DFT results

ordered Mg1.5Hg0.5Al2Se5 (C2, no. 5) by DFT (r2SCAN) => mass per unit volume 4.15 g/cm3, decomposition energy ΔE_d (compound minus competing phases) 16 meV/atom, cohesive energy 3.61 eV atom⁻¹
(331)-oriented Mg2Cd2OF6 surface (Fd-3m, no. 227) by r2SCAN+rVV10 => surface energy 1.09 J/m²
ZnBe4Te5 (R3m) by hybrid DFT (HSE06) => calculated bandgap 2.53 eV
Ca5Al2As6 (Pbam, no. 55) by r2SCAN+rVV10 => atomic volume 23.6 Å3/atom
In2TeS4 (I4/m, no. 87), point defect Sn_{In} by the study of a defect in HSE06 (with r2SCAN+rVV10's lattice and size correction) => acceptor transition level of the defect above the valence band maximum (HSE06) 1.58 eV, HSE06-calculated depth ΔE of the deepest defect level from the closer of E_c and E_v 0.86 eV, HSE06 donor transition level of the dopant below the conduction-band minimum 0.86 eV
CaSb2O4 (Pbcm, no. 57) by DFT (r2SCAN) => atomic volume 17.1 Å3/atom
GdAg2RhC16N12 (Pm, no. 6) by r2SCAN+rVV10 (remark: the magnetic order is undecided) => magnetic moment per atom 0.22 Bohr magnetons per atom
Ra2Hf2Si3O12 (P213, no. 198), treated as non-magnetic by DFT (r2SCAN) => mass per unit volume 6.49 g/cm3, cohesive energy 6.74 eV atom⁻¹
Sc12Co6Ge (Im-3, no. 204) by DFT (r2SCAN) => B_0 80 GPa
La2Si3 (Imm2) by DFT (r2SCAN) => modulus of elasticity in shear 33 GPa, Young's modulus 87 GPa
Sr5O4(O2) (C2/m, no. 12) by hybrid DFT (HSE06) => magnetic moment per atom 0.00 Bohr magnetons per atom
KGa5Ge3Si12Se4 (P-3m1, no. 164) by hybrid DFT (HSE06) => calculated bandgap 0.91 eV